DFT results

formula & symmetry & system & theory & remark & result \\
\hline
Aurivillius-phase SrBi$_{2}$Ta$_{2}$O$_{9}$ & #36 & In on the Bi site & r2SCAN & - & Q$_{Bader}$(In), q = 0 1.98 e; Q$_{Bader}$(In), q = -2 0.83 e \\
(01$\bar{1}$2)-oriented InF$_{3}$ surface & - & top In atom (originally bonded to 6 F) carrying 3 CF3COO (the surface has 3 F fewer), 1.17 nm² cell & r2SCAN+rVV10 & a state may be metastable & q$_{Bader}$(In) 2.18 e; summed ligand Bader charge -2.07 e; outward displacement Δz of the indium atom 0.03 Å; shortest surface bond of the In atom 2.04 Å; number of bonds still linking the In atom to the surface 3 \\